Simulation summary

crystal; case; functional; remark; reaction enthalpy at 298 K [eV]
5 Mo(C6H6)2 + 3 SiCl4 + 6 H2 → Mo5Si3 + 10 C6H6 + 12 HCl (Mo5Si3 solid, all other species gaseous); -; ωB97M-V with measured sublimation enthalpies and rev-vdW-DF2's formation energy of the solid; this method missed its lab check; -4.71
overall reaction Ni(CH2CHCH2)2(g) + 6 O2(g) → Ni(s) + 6 CO2(g) + 5 H2(g); -; ωB97M-V with measured sublimation enthalpies; this method missed its lab check; -26.39
reaction TiF4(g) + 3/2 Si2H6(g) → TiSi2(s) + SiF4(g) + 9/2 H2(g); -; ωB97M-V with measured sublimation enthalpies and rev-vdW-DF2's formation energy of the solid; this method missed its lab check; -2.79
reaction 1/2 [ScBr3]2(g) + 5/2 SiH3N(CH3)2(g) → ScSi(s) + 5/2 CH3NCH2(g) + 3/2 SiBr2(g) + 5 H2(g); -; ωB97M(2) with measured sublimation enthalpies and rev-vdW-DF2's formation energy of the solid; the same calculation in ωB97M-V missed its lab check; 6.84
reaction MoCp2Cl2(g) + 5 O2(g) → Mo(s) + Cl2(g) + 10 CO(g) + 5 H2(g); -; CCSD(T) with measured sublimation enthalpies; -; -11.69
the reaction Cu(hfac)(cod)(g) + 3 Al(C2H5)3(g) → CuAl2(s) + Al(C2H5)2(hfac)(g) + cod(g) + 7 C2H4(g) + 7/2 H2(g); cod: 1,5-cyclooctadiene, hfac: hexafluoroacetylacetonate; ωB97M(2) with measured sublimation enthalpies and rev-vdW-DF2's formation energy of the solid; the same calculation in ωB97M-V missed its lab check; 3.70
reaction MoO2Br2(g) + 3 SiHCl3(g) + 5 H2(g) → MoSi2(s) + SiBr2(g) + 9 HCl(g) + 2 H2O(g); -; ωB97M(2) with measured sublimation enthalpies and rev-vdW-DF2's formation energy of the solid; the same calculation in ωB97M-V missed its lab check; 5.32
reaction Ir(hfac)(CO)2(g) + (CH3)2NNH2(g) → Ir(s) + 2 CF3CHO(g) + CH3NCH2(g) + HCN(g) + 2 CO(g) + 1/2 H2(g); hfac: hexafluoroacetylacetonate; ωB97M-V with measured sublimation enthalpies; this method missed its lab check; 2.57
reaction 5 Ti(CH3CH(CH3)O)4(g) + 3 SiH3CH3(g) → Ti5Si3(s) + 20 CH3C(CH3)O(g) + 3/2 C2H4(g) + 16 H2(g); -; ωB97M(2) with measured sublimation enthalpies and rev-vdW-DF2's formation energy of the solid; the same calculation in ωB97M-V missed its lab check; 28.14
reaction 1/2 [RhCl(PF3)2]2(g) + 1/6 B2H6(g) → Rh(s) + 1/3 BCl3(g) + 2 PF3(g) + 1/2 H2(g); -; ωB97M-V with measured sublimation enthalpies; this method missed its lab check; 0.16
overall reaction WO2Cl2(g) + 3 H2(g) → W(s) + 2 HCl(g) + 2 H2O(g); -; CCSD(T) with measured sublimation enthalpies; -; 0.42